{"compound": "orthorhombic Pd3Ta2Zn6Zr", "space_group": "Imm2", "method": "DFT (r2SCAN)", "atomic volume [Å^3/atom]": 15.4}
{"compound": "cubic CoCrSiV", "space_group": "F-43m", "method": "SevenNet-0 (machine-learned potential)", "atomic volume [Å^3/atom]": 11.7}